Calculated properties

Y2Rh5P2 (space group P4/mmm) | r2SCAN | shear modulus 85.0 GPa | Young's modulus 216 GPa | Poisson ratio 0.27 | density 8.68 g/cm³ | hydrostatic bulk modulus 158 GPa | universal anisotropy index 0.11
Ca2HfVO6 (space group C2/m) | r²SCAN+U | shear modulus 91.5 GPa | Young's modulus 235 GPa | Poisson ratio 0.28 | density 5.69 g/cm³ | hydrostatic bulk modulus 181 GPa | universal anisotropy index 0.28
4H(b)-TaSe2 | r²SCAN+rVV10 | shear modulus 30.3 GPa | Young's modulus 74.4 GPa | Poisson ratio 0.23 | density 8.51 g/cm³ | hydrostatic bulk modulus 35.5 GPa | universal anisotropy index 3.5; vs experimental value: TaSe2 (2H, P63/mmc): density = 8.669 g/cm³; TaSe2 (phase not stated): bulk modulus = 44 GPa
Sr2PdHfO6 (space group P21/c) | r2SCAN | shear modulus 85.9 GPa | Young's modulus 221 GPa | Poisson ratio 0.29 | density 7.20 g/cm³ | hydrostatic bulk modulus 173 GPa | universal anisotropy index 0.22
La5PS4 (space group I4/mmm) | r²SCAN+rVV10 | shear modulus 45.4 GPa | Young's modulus 116 GPa | Poisson ratio 0.27 | density 5.51 g/cm³ | hydrostatic bulk modulus 85.6 GPa | universal anisotropy index 1.9
NiRh4 (space group R-3m) | r2SCAN | shear modulus 147 GPa | Young's modulus 371 GPa | Poisson ratio 0.26 | density 11.8 g/cm³ | hydrostatic bulk modulus 262 GPa | universal anisotropy index 0.34
BiAlTeO6 (space group P-31c) | r2SCAN | shear modulus 77.6 GPa | Young's modulus 200 GPa | Poisson ratio 0.29 | density 6.81 g/cm³ | hydrostatic bulk modulus 152 GPa | universal anisotropy index 0.66
Mg6In8Ga (space group R-3) | r2SCAN | shear modulus 13.1 GPa | Young's modulus 35.6 GPa | Poisson ratio 0.36 | density 5.11 g/cm³ | hydrostatic bulk modulus 41.6 GPa | universal anisotropy index 0.35